First-principles data

Fm-3m Al(111) on Fm-3m Pd(111); r²SCAN+rVV10; interface separation energy: 5.15 J/m2; minimum interfacial distance: 2.51 angstrom; contact potential difference Φ(Al) − Φ(Pd): -1.28 eV